Compound, Space group, Method, Unit-cell parameter a [Å], c-axis lattice parameter [Å]
Ca₃CrGaO₆, R3̄c, PBE+U, 9.276, 10.69